PBEsol gives rock-salt InN in Fm-3m (remark: doubtful) a near-Fermi-level density of states (DOS, window half-width ≈ 0.4 eV) of 0.045 states/eV per atom.